{"formula": "Na2TlNbO4", "sg": "I-42m", "case": "(100) surface, 11.8 Å film", "xc": "GGA-PBEsol", "electron affinity [eV]": 3.4}
{"formula": "HgI2", "case": "Cd substituting for Hg in a sheet, 1 in 8", "xc": "r²SCAN", "electron affinity [eV]": 4.3}